DFT results

Within PW91, the (010) PtPdTe4 surface [P21/c, no. 14] (9.9 Å film) (remark: doubtful: it includes the strain energy of another functional's geometry) is found to have an E_surf of 0.20 J m⁻².
Within PBE, the (010) InGaAlN3 surface [Cm, no. 8] (6.5 Å film) is found to have a VBM depth below vacuum of 5.49 eV.